Calculated properties

| crystal | space group | method | result |
|---|---|---|---|
| monoclinic GaAl2Ag3O6 | #12 | MACE-MPA-0 (machine-learned potential) | VRH shear modulus G 64.08 GPa; VRH-averaged elastic modulus E 168.3 GPa; highest zone-center phonon frequency of the computed cell 635.8 cm-1; AgAlO2–AgGaO2 mixing energy (R-3m endmembers as reference) 3.750 meV/atom; Poisson's ratio (Voigt–Reuss–Hill average) 0.314; polycrystalline longitudinal elastic wave velocity v_l 6.096 km s⁻¹ |
| monoclinic FeSbS | #14 | DFT-PBEsol | lowest optical phonon frequency at Γ (imaginary shown as negative) 106.0 cm-1; κ_l,avg (300 K) 18.32 W/mK; mean phonon thermal conductivity κ_ph at room temperature, excluding phonon-isotope scattering 18.59 W/mK |